First-principles data

compound; space group; system; method; result; lab value
ordered In0.25Ga0.75Se0.75S0.25; P3m1, trigonal; -; PET-OMAD-S+D3(BJ) (machine-learned potential); volume per atom 23.2 Å³ per atom; -
WCu; P4/mmm, tetragonal; ε_biax = -3% in the (001) plane, all other strains zero; DFT (PBE); "DOS near E_F (about ±0.2 eV) 0.691 states/eV per atom; average Fermi velocity 5.538 10⁵ m/s; elastic strain energy 49.58 meV atom⁻¹"; -
ordered MgMnS0.5Se0.5Te; P4mm, tetragonal; lattice fixed to that of Mg2Zn2SSeTe2; rev-vdW-DF2; magnetic moment per atom 1.20 μ_B/atom; -
NbO2 (niobium dioxide); C2/m, monoclinic; -; DFT (PBE); "lattice parameter along the a axis 13.27 Å; b lattice parameter 3.885 Å; lattice parameter c 6.863 Å; volumetric mass density 5.035 g/cm3; mean distance to the closest neighbouring atom 1.937 Å; conventional-cell β 111.3 degrees"; NbO2 (tetragonal, I41/a): density 5.9 g/cm³ (theoretical density)